We ran DD-r²SCAN on interstitial N in 3C-SiC (F-43m) (in its lowest form at each charge) (remark: the spin is unsure; not checked against measurements) and found that its charge-state +1 relaxation volume, Fermi level pinned to the valence band edge is 10.4 Å³, its defect relaxation volume in charge state +1 at E_F = E_CBM is 10.1 Å³, its lower bound over defect orientations of the formation energy change per unit tensile biaxial strain in the (001) plane, charge +1, Fermi level at VBM is -356 meV/%, its biaxial strain coefficient of the defect formation energy ((001) plane, tensile positive), highest value over all orientations, charge state +1, Fermi energy at the valence-band edge is -37 meV/%, its strain derivative of the defect formation energy for uniaxial stress along [110] (tensile strain positive), charge state +1, E_F at the VBM, minimum over defect orientations is -189 meV/% and its formation energy change per unit tensile strain under [110] uniaxial stress, highest value over orientations, q = +1, E_F at the valence band maximum is -6 meV/%.

When a surface O atom (bonded to Si, and to Hf of the adsorbate; 0.4 Å below the adsorbate-free surface's top heavy atom) beside the adsorbed product of the step O-Hf(C5H5)(NMe2)2* + H2O → O-Hf(NMe2)2(OH)* + CpH (earlier: HfCp(NMe2)3 binds at O-H and loses NMe2 as HNMe2) on (101)-oriented α-cristobalite SiO2 with a single-silanol surface concentration of 4.9 × 10¹⁴ cm⁻² (adsorption density 0.61 nm⁻²) is calculated with r²SCAN ΔSCF on r²SCAN+rVV10 geometries (remark: its lab check passed, but had no case like this; the product may have lower forms), the O 1s binding energy (referenced to the vacuum level of the adsorbate-free surface, calibrated to one measured line) is 536.94 eV, the O 1s core-level shift with respect to the substrate line is -1.04 eV, the initial-state O 1s chemical shift referenced to the substrate signal is -0.39 eV and the final-state contribution to the O 1s core-level shift relative to the substrate peak is -0.65 eV.

When Ti3SiC2 MAX phase (monocrystalline, zero surface specularity, mean over crystallographic orientations) is calculated with PBEsol + a Boltzmann size-effect model (remark: not checked against measurements; its bulk resistivity comes from a calculation that missed its lab check), the 295 K resistivity of a 5 nm-thick film is 31.2 μΩ-cm, the 295 K resistivity of a 10 nm-thick film is 23.6 μΩ-cm, the 295 K resistivity of a 20 nm-thick film is 19.5 μΩ-cm and the 295 K resistivity of a 50 nm-thick film is 17.1 μΩ-cm.

When O-doped Σ7 (321)[-111] symmetric tilt grain boundary in fcc Ir (one solute per 0.83 nm² of boundary area) is calculated with PBEsol (remark: the same calculation in r2SCAN missed its lab check), the solute binding energy at the most stable site relative to a substitutional site in bulk Ir, negative if bound is -1.32 eV.

We ran LAK on r²SCAN geometries on an O atom (bonded to 1 In and 2 Ga; 2.85 Å from the defect) at an O vacancy (charge 0; the missing O was bonded to 1 In and 2 Ga; nearest metals Ga at 1.4 Å, Ga at 1.5 Å, In at 2.3 Å, In at 3.3 Å and In at 3.7 Å) in amorphous InGaZnO4 (cooled at 270 K/ps) (remark: such values missed their lab check; a learned potential made the glass; includes a lasting rearrangement of the glass) and found that its ¹⁷O quadrupolar coupling constant C_Q is 4.37 MHz.

When the etch step (*Si)SiCl3 + *Si-Cl → *Si-*Si + SiCl4(g), where the two that stay were already bonded before the step (SiCl4 leaving, with a neighbour's Cl; once the site has reacted with 2 HCl) on Si(100)-(2×1) slab fully Cl-capped at the dimers, one Cl per dimer atom (1.18 nm² supercell) is calculated with transition-state theory on r²SCAN+rVV10 (remark: this method missed its lab check on barriers; includes the strain of a crowded layer), the log10 k for crossing the barrier at 25 °C (k in s⁻¹) is -11.9, the log10 k for crossing the barrier at 250 °C (k in s⁻¹) is -1.0 and the log10 k for crossing the barrier at 600 °C (k in s⁻¹) is 4.8.

When the gas-phase dissociative electron attachment e⁻ + RhH(PF3)2 → Rh(PF3)2 + H⁻ is calculated with ωB97M-V//ωB97X-D3(BJ) (remark: not checked against measurements), the thermochemical threshold E_th(0 K) is 2.02 eV.

We ran PBEsol + Boltzmann transport with a constant mean free path on CoPdP (P4/nmm) (structure optimized with r2SCAN) (remark: the same calculation in r2SCAN missed its lab check; the mean Hall coefficient's sign depends on the scattering that is assumed) and found that its weak-field ordinary Hall coefficient at 295 K with the magnetic field along the a axis is -14.2 ×10⁻¹⁰ m³/C, its ordinary part of the weak-field Hall coefficient at 295 K for H//c (R_H < 0 if electron-like) is -12.8 ×10⁻¹⁰ m³/C and its orientationally averaged weak-field ordinary Hall coefficient at 295 K is -13.7 ×10⁻¹⁰ m³/C.

We ran HSE06-D3//r²SCAN+rVV10 on pyrrole adsorbed on β-Si3N4(0001) with 6.0 F and 6.0 NH per nm² (coverage 0.67 per nm², intact) (remark: not checked against measurements) and found that its adsorption energy E_ads (negative = exothermic) is -0.47 eV.

When HfO2:Mg (Pca2₁, 3.12% cation-site substitution, 1.56% of O sites vacant for charge balance) (+3% biaxially strained (111) film, disorder represented by a single Hf31MgO63 SQS, concerted polarization flip, polar and spacer layers exchanging roles) is calculated with r²SCAN+rVV10 (remark: not checked against measurements), the end-point energy difference of the switching path (final minus initial) at fixed dopant arrangement is 8.7 meV per formula unit, the ferroelectric polarization P_s along c, half of the total reversal 2P_s is 41.6 μC/cm2 and the projection of the spontaneous electric polarisation onto the film normal is 23.4 μC/cm2.

When the reaction TiCl4 → TiCl3* + Cl* at a full inhibitor layer of (dimethylamino)trimethylsilane (bound by SiMe3(NMe2) → SiC5H14N* + ½ H2; 1.9 per nm²), less one molecule per cell, on bare Ru(0001) slab (surface cell area 1.57 nm²) is calculated with r²SCAN+rVV10 (remark: not checked against measurements; an unconfirmed saddle), the ΔE_TS (vs. separated reactants) is -3.15 eV, the activation energy from the adsorbed state is 0.54 eV and the shift of the transition-state energy by the inhibitor, inhibited less uninhibited surface, each at its best site is 0.18 eV.

We ran scalar-relativistic PBE0 on the S–Os pair (neutral atoms, isolated) (lowest-lying state found, classical elastic scattering, repulsive part of the interaction, vs. relative kinetic energy) (remark: not checked against measurements) and found that its elastic momentum-transfer cross section Q_m at 100 eV is 3.95 Å², its elastic momentum-transfer cross section Q_m at 300 eV is 2.52 Å², its elastic momentum-transfer cross section Q_m at 1000 eV is 1.36 Å² and its elastic momentum-transfer cross section Q_m at 3000 eV is 0.697 Å².

We ran r²SCAN on an O atom (bonded to 3 In; 3.21 Å from the defect) at interstitial H (charge -1; as a hydroxyl; nearest metals Ga at 2.4 Å, In at 2.8 Å, In at 3.0 Å, In at 3.1 Å and In at 3.1 Å) in amorphous In-Ga-Zn oxide (In:Ga:Zn = 10:1:1) (remark: such values missed their lab check; a learned potential made the glass; metals trap two of the electrons, and in HSE06 such forms are almost never as stable as charge +1; includes a lasting rearrangement of the glass) and found that its ¹⁷O quadrupolar coupling constant C_Q is 4.99 MHz and its quadrupolar asymmetry parameter η_Q is 0.38.

We ran PBE0-D3(BJ) on the gas-phase reaction SeMe2 + H2O → SeMe(OH) + CH4 and found that its transition-state imaginary wavenumber (magnitude) is 1796 cm⁻¹, its O···H separation in the TS structure for the bond undergoing scission is 1.294 Å, its Se···C separation in the TS structure for the bond undergoing scission is 2.575 Å, its TS C-H bond distance (bond being made) is 1.314 Å and its TS Se-O bond distance (bond being made) is 2.148 Å.

We ran r²SCAN on Sn at the Σ3 (112)[1-10] symmetric tilt grain boundary in bcc Mo (one solute atom per 0.73 nm²) (remark: only its sign was checked against measurements) and found that its free-surface minus interface segregation energy per solute atom (Rice-Wang, negative = embrittling), with the most stable site on either fracture surface is -2.34 eV and its ΔW_sep (solute at its lowest-energy fracture-surface site) is -0.51 J/m².

When tetragonal (P42/nmc) ZrO2:Nb,N with Nb at a cation-site fraction of 6.25% and N at an anion-site fraction of 3.12% (zero stress, one Zr30Nb2O62N2 special quasirandom structure (SQS)) is calculated with r²SCAN (remark: the same calculation in r2SCAN+rVV10 missed its lab check), the one third of the trace of the static dielectric tensor at fixed strain is 53.7, the smallest eigenvalue of the static ε_r tensor at zero strain change is 18.7, the middle eigenvalue of the static dielectric tensor at fixed strain is 66.8 and the maximum principal static dielectric constant, strain-clamped is 75.5.

When the gas-phase reaction Ti(NHMe)(NMe2)3 → TiH(NMe2)3 + HN=CH2 is calculated with transition-state theory on PBE0-D3(BJ) (remark: not checked against measurements), the decadic logarithm of k∞ in s⁻¹ at a temperature of 200 °C is -11.7, the decadic logarithm of k∞ in s⁻¹ at a temperature of 300 °C is -7.4 and the decadic logarithm of k∞ in s⁻¹ at a temperature of 400 °C is -4.3.

When (ethylcyclopentadienyl)(pyrrolyl)ruthenium adsorbed on bare Co(0001) slab (surface cell area 0.84 nm²) is calculated with r²SCAN+rVV10 (remark: crowded by its periodic images; the adsorbed molecule has a nearly broken bond), the E_ads of the molecule (negative = bound) is -2.86 eV.

We ran a mean-field microkinetic model on optB88-vdW//rev-vdW-DF2 (worse than guessing on published processes) on Rh growth on Rh(211) by thermal ALD, half-cycle A: Rh(CH2CHCH2)3, half-cycle B: HCOOH (doses: 10 Pa for 2 s then 100 Pa for 10 s, with 5 s purges) (remark: this model missed its lab check; every site acts as a step edge in the model; the precursor already loosens a ligand as it lands; the model has no sink for the precursor's carbon, so any that stays limits growth; self-limited growth) and found that its net Rh deposition per ALD cycle at 400 °C is 1.8 atoms/nm².

When a coherent Pd film on TiN(111) whose next N plane is entirely O (2 ML thick) is calculated with r²SCAN+rVV10 (remark: an idealized termination), the work function is 5.22 eV, the minimum interatomic distance between the first monolayer and substrate O is 2.18 Å, the first-layer Bader charge per atom is 0.17 e, the unsigned Hirshfeld spin moment per atom in the outermost layer is 0.44 Bohr magnetons and the surface-layer d-band centre with respect to the Fermi level is -1.63 eV.

We ran scalar-relativistic Hartree-Fock on the Ar–Sc pair (neutral atoms, isolated) (head-on impact, CM-frame energies, lowest electronic state obtained) (remark: not checked against measurements) and found that its turning-point distance for a collision energy of 1000 eV is 0.4722 Å and its turning-point distance for a collision energy of 3000 eV is 0.3072 Å.

We ran r²SCAN+rVV10 on layered hexagonal (held flat) Ga0.75Sc0.25N with Gd on 4.17% of the cation sites (stress-free, one quasi-random Ga34Sc12Gd2N48 cell) (remark: the same calculation in HSE06 missed its lab check; 4f levels left out) and found that its calculated E_gap (counting any defect levels) is 1.83 eV.

We ran scalar-relativistic r²SCAN on the Se–Rh pair (neutral atoms, isolated) (lowest-lying state found, classical elastic scattering, repulsive part of the interaction, vs. relative kinetic energy) (remark: not checked against measurements) and found that its elastic momentum-transfer cross section Q_m at 100 eV is 4.41 Å², its elastic momentum-transfer cross section Q_m at 300 eV is 2.90 Å², its elastic momentum-transfer cross section Q_m at 1000 eV is 1.59 Å² and its elastic momentum-transfer cross section Q_m at 3000 eV is 0.837 Å².

When an O atom (bonded to 4 In; 3.51 Å from the defect) at interstitial H (charge +1; as a hydroxyl; nearest metals Zn at 2.4 Å, Zn at 2.5 Å, In at 2.6 Å, In at 2.7 Å and In at 2.9 Å) in amorphous In-Zn oxide (In:Zn = 2:1) is calculated with LAK on r²SCAN geometries (remark: such values missed their lab check; a learned potential made the glass), the ¹⁷O quadrupolar coupling constant C_Q is -2.02 MHz.

When the reaction Hf(NMe2)4 → Hf(NMe2)3* + NMe2* (Hf(NMe2)4 = tetrakis(dimethylamido)hafnium) at a full inhibitor layer of butylamine (bound by BuNH2 → C4H10N* + ½ H2; 6.1 per nm²) on bare Cu(111) slab (A = 1.48 nm², P = 10 Pa) is calculated with transition-state theory on optB88-vdW//r²SCAN+rVV10 (remark: not checked against measurements; a surface atom is drawn up, over an unknown barrier; from a constrained structure, not a true saddle; its electronic state is in doubt; the final products' energy is unknown; with estimated vibrations), the log10 of net reaction events per site per second at 150 °C, disregarding competing reactions is -41.4, the log10 of net reaction events per site per second at 250 °C, disregarding competing reactions is -34.6 and the log10 of net reaction events per site per second at 350 °C, disregarding competing reactions is -29.8.

When an O vacancy near the interface of HfO2 on SiO2 on Si(001) (0.1 Å into the amorphous HfO2 from interface 2, the first interface of SiO2 with HfO2, at a site bonded to 2 Hf + 1 Si) is calculated with HSE06 (remark: one site in one model; one charge is only metastable; the glass itself may hold the carrier; a nearby site is lower; a lower state of another sort isn't counted; the defect moves or rebonds away from this site; not converged with the cell's size; this method missed its lab check), the +1/0 CTL with respect to the VBM of Si is -0.18 eV, the E_CBM(Si) − ε(+1/0) is 1.30 eV, the Fermi level above the amorphous SiO2 VBM at which charge states +1 and 0 have equal formation energy is 3.33 eV, the E_c − E(+1/0), amorphous SiO2 is 4.14 eV, the Fermi level above the amorphous HfO2 VBM at which charge states +1 and 0 have equal formation energy is 3.02 eV and the E_c − E(+1/0), amorphous HfO2 is 2.53 eV.

When nitrogen substituting for oxygen in amorphous In2O3 (at an O site with original In–O bond lengths of 2.12, 2.12, 2.18 and 2.25 Å) is calculated with HSE06 (remark: a learned potential made the glass; not checked against measurements, and a related check on crystals missed; the RPA puts such levels lower in energy; one site in one model), the transition level (+/-) below E_c is 0.64 eV.

When single zirconium adatom on suspended monolayer WS2 (1H polytype) without defects (saddle-point geometry for through-sheet diffusion) is calculated with r²SCAN+rVV10, the magnitude of z relative to the sheet midplane is 0.79 Å, the QTAIM charge of Zr is 1.60 e, the site-projected moment of Zr (Hirshfeld scheme) is 0.10 Bohr magnetons, the total spin moment M_tot is 0 Bohr magnetons, the minimum Zr–S separation is 2.34 Å and the minimum Zr–W separation is 2.55 Å.

We ran PBE0-D3(BJ) on r²SCAN+rVV10 geometries on the reaction Si-Si + HF → Si-F + H-Si of one molecule with one Si-Si bond in amorphous SiO_x (x = 1.75) in a supercell of composition Si40O70 (at one representative 2.32 Å bond, attacked Si coordinated to 3 O and 1 Si, leaving Si coordinated to 3 O and 1 Si at 104°, 114° and 115° to that bond) (remark: not checked against measurements; the glass is a bond-switching model) and found that its relative energy ΔE of the reactant complex (free gas + empty glass = 0) is -0.45 eV.

We ran rev-vdW-DF2//r²SCAN+rVV10 on ethanethiol adsorbed on bare (100) face of TiN (surface cell area 1.16 nm²) (remark: not checked against measurements) and found that its E_ads of the molecule (negative = bound) is -0.76 eV.

We ran HSE06 on r²SCAN geometries on an O atom (bonded to 4 Zn; 2.70 Å from the defect) at an O vacancy holding two H (charge +2; as one H on metal and a hydroxyl; the missing O was bonded to 1 Ga and 3 Zn; nearest metals Ga at 1.9 Å, Zn at 1.9 Å, Zn at 2.1 Å, Zn at 2.8 Å and Zn at 3.3 Å) in amorphous Ga-Zn oxide (Ga:Zn = 1:2) (remark: such values missed their lab check; a learned potential made the glass) and found that its ¹⁷O quadrupolar coupling constant C_Q is 3.62 MHz.

We ran CCSD(T)//ωB97X-D3(BJ) on the gas-phase electron-impact dissociative ionization e + InOF → InF⁺ + O + 2e (remark: not checked against measurements) and found that its thermochemical threshold E_th(0 K) is 12.11 eV.